Simulation summary

1. AgSbS2 (silver antimony sulfide) (Pma2, orthorhombic): TM (remark: doubtful) RI at 589 nm 2.929